Computed values

S adsorbed on Nb(110), sulfur coverage of 1.6 nm⁻², most stable position by rev-vdW-DF2 → lowest of the three vibrational frequencies of S (host atoms fixed) 82 cm-1, intermediate frequency among the three frozen-host vibrational modes of the sulfur atom 261 cm-1, ν$_{max}$(S) (highest of 3 modes, fixed host) 306 cm-1